Calculated properties

## triclinic Mg4InGa7Te16 (space group P1)
the study of doping limits (r²SCAN, against HSE06's band edges) results
n-type doping limit below the CBM: 0.22 eV
p-type pinning energy relative to the VBM: 0.93 eV
min(n-type doping limit below CBM, p-type doping limit above VBM): 0.22 eV

## orthorhombic Ta2WC3 (space group Immm), (001) slab
r²SCAN results
surface energy γ: 1.45 J/m^2

## orthorhombic FeAl6 (space group Cmcm), (111) slab
BEEF-vdW, on RPBE's structures results
ΔE_OH* (BEEF-vdW): -1.69 eV
Cl adsorption energy (BEEF-vdW): -1.79 eV
ΔE_Cl* − ΔE_OH* (BEEF-vdW): -0.09 eV

## cubic Sc3ZrN3 (space group I-43m), neutral vacancy on the N sublattice
r²SCAN results
change in total cell magnetization due to one vacancy: 0.00 Bohr magnetons

## tetragonal Mg2FeCo5As2 (space group P4/mbm)
r²SCAN results
formation enthalpy: -0.01 eV per atom

## hexagonal MoOsC (space group P6_3mc)
r²SCAN results
mean atomic volume: 11.7 Å³/atom

## tetragonal Zn2GeS4 (space group I-42m), neutral vacancy on the Zn sublattice, Zn-rich limit
r²SCAN results
ΔE_f: 4.51 eV

## rhombohedral Ca3Mn3SnO8 (space group R-3m)
HSE06 results
mean atomic volume: 13.0 Å³/atom